Calculated properties

Calculations on a C atom (bonded to 3 H and C; one of 2 alike) of intact adsorbed ZnEt2 on TaN(100) (cubic, clean, distorted) (adsorbed at an areal density of 0.65/nm²) with PBEsol ΔSCF on r2SCAN+rVV10 geometries (remark: not checked against measurements; the thin slab distorts; the surface is metastable, as it has a lower form; the slab is probably too thin, so it may be 0.4 eV off) yield a core-level C 1s binding-energy shift (relative to C bonded to 3 H and C in gaseous ZnEt2, after adding the adsorbate-free surface's work function) of -1.55 eV.
With RPBE//rev-vdW-DF2, we obtain for AlCl3 adsorbed on Al-terminated γ-TiAl(110) precovered with 3.7 CH3CH(CH3)O per nm² (1.37 nm² of surface per periodic cell) (remark: the same calculation in rev-vdW-DF2 missed its lab check on clean surfaces; the layer rearranges into a higher form than its reference, and a lower one may exist; an adsorbed state may be short-lived; the search may have missed a lower arrangement of the layer) an adsorption energy (negative if bound) of 0.31 eV and a change in adsorption energy from the clean surface (positive if weaker) of 1.53 eV.